r²SCAN run on Sc2SiGeO7 (Cm) finished: min. optical phonon freq. at Γ (imag. as negative) = 106.4 1/cm, average high-frequency dielectric constant = 3.448, static refractive index n(0) averaged over directions = 1.857
AM05 run on AlB2-type TaB2 (P6/mmm) finished: mean density of states in a window of roughly ±0.4 eV centred on E_F = 0.320 states/eV per atom